{"compound": "TaPd", "space_group": "P4/nmm", "system": "Mn substituting for Pd, 1 in 16", "method": "DFT (PBEsol)", "substitution energy E_sub [eV]": 1.12}
{"compound": "akimotoite (magnesium metasilicate)", "system": "point defect Ca_Mg, 1 in 8", "method": "DFT (PBEsol)", "substitution energy E_sub [eV]": 0.16}
{"compound": "Al3Mg9Ba", "space_group": "C2/m", "system": "point defect Zn_Mg (10-fold site), 1 in 36", "method": "PET-OMat-S (machine-learned potential)", "substitution energy E_sub [eV]": -0.26}
{"compound": "Al5RhMoW", "space_group": "P4/mmm", "system": "point defect Cd_Al (next to 6 Al, 2 Mo, 2 Rh and 2 W), 1 in 20", "method": "optB86b-vdW", "remark": "doubtful: it includes the strain energy of another functional's geometry", "substitution energy E_sub [eV]": 1.46}
{"compound": "PtZrSi2", "space_group": "Cmcm", "system": "point defect Ga_Si (3-fold site), 1 in 36", "method": "hybrid DFT (HSE06)", "remark": "doubtful", "substitution energy E_sub [eV]": 0.50}
{"compound": "chalcopyrite CdSnP2", "space_group": "I-42d", "system": "F substituting for P, 1 in 16", "method": "PET-MAD-S 1.6 (machine-learned potential)", "substitution energy E_sub [eV]": -2.03}
{"compound": "Y4Ge7", "space_group": "P2_1", "system": "point defect Sb_Ge (site 2 of 7), 1 in 28", "method": "DFT-LDA", "remark": "doubtful: it includes the strain energy of another functional's geometry", "substitution energy E_sub [eV]": 0.42}
{"compound": "AgNO3 (lunar caustic)", "space_group": "P2_12_12", "system": "point defect Cd_Ag, 1 in 8", "method": "PET-OMat-S (machine-learned potential)", "substitution energy E_sub [eV]": -0.91}
{"compound": "2H-niobium(IV) selenide", "system": "point defect Ga_Nb, 1 in 8", "method": "DFT (PBEsol)", "remark": "doubtful: it includes the strain energy of another functional's geometry", "substitution energy E_sub [eV]": 2.64}
{"compound": "Sn4SeTe3", "space_group": "Cmmm", "system": "point defect Br_Se, 1 in 4", "method": "BEEF-vdW", "substitution energy E_sub [eV]": -0.04}
{"compound": "NiAs-type CuSn", "system": "point defect Sc_Sn, 1 in 16", "method": "DFT (r2SCAN)", "remark": "doubtful", "substitution energy E_sub [eV]": -0.58}
{"compound": "Y6PAs5", "space_group": "C2/m", "system": "point defect Zr_Y (site 1 of 2), 1 in 18", "method": "BLYP", "remark": "doubtful: it includes the strain energy of another functional's geometry", "substitution energy E_sub [eV]": 1.08}
{"compound": "CoLiSO4F", "space_group": "P-1", "system": "point defect Bi_Co (site 1 of 2), 1 in 4", "method": "hybrid DFT (HSE06)", "substitution energy E_sub [eV]": 4.07}
{"compound": "Ti4InSnC2", "space_group": "P-6m2", "system": "Zn substituting for In, 1 in 4", "method": "PET-OMAD-S (machine-learned potential)", "substitution energy E_sub [eV]": 0.54}
{"compound": "A15 AuNb3", "system": "point defect Sc_Au, 1 in 8", "method": "DFT (PBEsol)", "substitution energy E_sub [eV]": 1.04}
{"compound": "TiHf2SiO8", "space_group": "I-4m2", "system": "point defect Bi_Ti, 1 in 4", "method": "hybrid DFT (HSE06)", "remark": "doubtful: it includes the strain energy of another functional's geometry", "substitution energy E_sub [eV]": 8.96}
{"compound": "RaAgSF", "space_group": "P4/nmm", "system": "Hg substituting for Ag, 1 in 8", "method": "r2SCAN+rVV10", "substitution energy E_sub [eV]": 1.04}
{"compound": "PtBa3As4", "space_group": "C2/m", "system": "point defect Au_Pt, 1 in 5", "method": "r2SCAN+rVV10", "remark": "doubtful", "substitution energy E_sub [eV]": 0.85}
{"compound": "WTa", "space_group": "P-1", "system": "point defect Zr_Ta (site 3 of 4), 1 in 16", "method": "MACE-MPA-0 (machine-learned potential)", "substitution energy E_sub [eV]": 0.79}
{"compound": "MgNiIn5", "space_group": "P4/mmm", "system": "Ca substituting for Mg, 1 in 4", "method": "PET-OMat-S (machine-learned potential)", "substitution energy E_sub [eV]": -1.25}
{"compound": "CaC2-III", "space_group": "C2/m", "system": "Si substituting for C (4-fold site), 1 in 48", "method": "GAM", "remark": "doubtful: it includes the strain energy of another functional's geometry", "substitution energy E_sub [eV]": 2.51}
{"compound": "Zr2S", "space_group": "P-3m1", "system": "point defect Cl_S, 1 in 9", "method": "r2SCAN+SOC", "remark": "doubtful: it includes the strain energy of another functional's geometry", "substitution energy E_sub [eV]": 1.88}
{"compound": "Sn3Ge3Si2", "space_group": "Pm", "system": "point defect As_Sn (next to 2 Ge, 1 Si and 1 Sn), 1 in 12", "method": "DFT (r2SCAN)", "substitution energy E_sub [eV]": 0.15}
{"compound": "InSnSb", "space_group": "P3m1", "system": "Mg substituting for In, 1 in 9", "method": "DFT (r2SCAN)", "remark": "doubtful", "substitution energy E_sub [eV]": -0.19}